## α-alumina, Tc_Al, charge +1, spin 3/2, about C3 symmetry, nucleus: Al with 6 O at 1.84 to 1.99 Å, 3.56 Å from the atom with the most spin, mean of 3 alike
DFT-HSE06 results
remark: the isotropic part lacks core polarization
a_iso(²⁷Al): 3.36 MHz
²⁷Al dipolar hyperfine coupling b (A∥ = a_iso + 2b): 0.70 MHz

## wurtzite AlN (P63mc), O on N's site next to Sc on Al's site, charge 0, spin 1/2, about C1 symmetry, nucleus: Al with 4 N at 1.87 to 1.90 Å, 5.31 Å from the atom with the most spin
DFT-HSE06 results
remark: the isotropic part lacks core polarization
a_iso(²⁷Al): 27.9 MHz
²⁷Al dipolar hyperfine coupling b (A∥ = a_iso + 2b): 1.61 MHz